Calculated properties

vdW-DF-cx+SOC run on KNaMnH6 in F-43m, cubic (remark: doubtful: it includes the strain energy of another functional's geometry) finished: mixing energy relative to K2MnH6 and Na2MnH6 in the Fm-3m structure = 15.52 meV per atom